Calculated properties

* titanium(II) chloride (R3m, no. 160), 2D slab, N = 3 layers: TASK ionization energy 4.22 eV
* ZrS2Br2, neutral S-on-Br antisite in a sheet, 30-atom cell: HISS (remark: doubtful) ionization energy 7.12 eV
* TlHCl2 (P21/m, no. 11), 2D slab, 1 layer thick: SCAN+rVV10 ionization energy 7.16 eV
* Lu2TiO5 (Cmcm, no. 63), (001)-oriented surface, 10.3 Å thick: DFT-HSE06 ionization energy 5.43 eV
* ZnHfN2 (R-3m, no. 166), (11-20)-oriented surface, 9.9 Å thick: vdW-DF3-opt1 ionization energy 4.54 eV
* InGeTe3 (P-31m), sheet, 4 layers: SG4 ionization energy 5.07 eV
* NaYSSe (R3m), (11-20) surface, 6.0 Å film: DFT-PBEsol ionization energy 4.51 eV
* GaAlSeS (P-3m1, no. 164), 2D slab, N = 4 layers: r²SCAN+D3(BJ) ionization energy 6.16 eV
* Ga2Si2O7 (P21/c, no. 14), (010)-oriented surface, 14.1 Å thick: HSEsol ionization energy 8.97 eV
* Ag2InGaSe2Te2 (C2, no. 5), (100)-oriented surface, 15.6 Å thick: DFT-r2SCAN ionization energy 5.55 eV
* FeCr2Se4 (C2/m, no. 12), (010)-oriented surface, 9.0 Å thick: DFT-HSE06 ionization energy 5.49 eV
* germanium monophosphide (R-3m, no. 166), 2D slab, N = 3 layers: optB86b-vdW ionization energy 5.10 eV
* Hf2ZrS4Se2 (C2, no. 5), 2D slab, N = 3 layers: HSEsol ionization energy 6.66 eV
* AlBiSe (P21/m, no. 11), 2D slab, N = 2 layers: optB88-vdW ionization energy 4.49 eV
* GaAlP2 (P21/m, no. 11), (001)-oriented surface, 19.3 Å thick: DFT-PBEsol ionization energy 4.81 eV
* CdZn4S2Se3 (R3m, no. 160), (11-20)-oriented surface, 7.9 Å thick: DFT-r2SCAN ionization energy 6.11 eV